Calculated properties

1. Ge2N3H (Cmc21), (110) surface: DFT-r2SCAN surface energy 1.36 J/m²
2. YTiNi (P4/nmm), (001) surface, no spin: DFT-r2SCAN surface energy 1.08 J/m²
3. ZnSn(BO3)2 (R-3), (10-14) surface: r²SCAN+rVV10 surface energy 1.17 J/m²
4. zirconium gallium carbide (Zr2GaC) (P6_3/mmc), (10-10) slab: DFT-r2SCAN surface energy 1.72 J/m²
5. magnesium mercury tin phosphide (MgHgSn2P4) (I-4), (001) slab: r²SCAN+rVV10 surface energy 0.85 J/m²
6. TaSiAs(001) slab (P4/nmm): r²SCAN+rVV10 surface energy 1.21 J/m²
7. lithium copper oxide (LiCuO) (I4/mmm), (210) slab: DFT-r2SCAN surface energy 0.63 J/m²
8. PrEu2 (I4/mmm), (001) surface: DFT-r2SCAN surface energy 0.49 J/m²
9. Cu2MgSnSe4 (I-4), (112) surface: DFT-r2SCAN (remark: may be polar) surface energy 0.48 J/m²
10. titanium vanadium carbide (TiV2C) (Cmcm), (041) slab: DFT-r2SCAN surface energy 2.57 J/m²
11. NiCu4Al5 (C2/m), (201) surface, no spin: DFT-r2SCAN surface energy 1.75 J/m²
12. TbTa2Os2 (I4/mmm), (104) surface: DFT-PBEsol surface energy 2.21 J/m²
13. PbMg8Hg7Zn16S32(110) slab (P-42m): DFT-r2SCAN surface energy 0.43 J/m²
14. titanium telluride (TiTe3) (P2_1/m), (10-2) slab: r²SCAN+D4 surface energy 0.21 J/m²
15. high-temperature clinoenstatite (MgSiO3) (C2/c), (010) slab: DFT-r2SCAN surface energy 1.27 J/m²
16. intermetallic MgPd2Au(100) slab (I4/mmm): DFT-r2SCAN surface energy 1.42 J/m²
17. PbInTe2 (R-3m), (21-34) surface: r²SCAN+rVV10 surface energy 0.41 J/m²
18. zirconium iron antimonide (ZrFeSb) (F-43m), (100) slab: DFT-r2SCAN surface energy 1.56 J/m²
19. cesium lead bromide (Cs2PbBr6) (Fm-3m), (311) slab: r²SCAN+rVV10 (remark: may be polar) surface energy 0.27 J/m²
20. MnCoAl5 (P4/mmm), (001) surface: DFT-r2SCAN surface energy 1.36 J/m²
21. intermetallic Fe3Ni4Ga(110) slab (I4/mmm): DFT-r2SCAN surface energy 2.21 J/m²
22. yttrium aluminum carbide (YAlC) (Cmcm), (150) slab: r²SCAN+D4 surface energy 1.44 J/m²
23. strontium platinum nitride (Sr2PtN2) (I4/mmm), (211) slab: DFT-r2SCAN surface energy 0.81 J/m²
24. Sn2Sb2Se5(0001) slab (P-3m1): r²SCAN+rVV10 surface energy 0.16 J/m²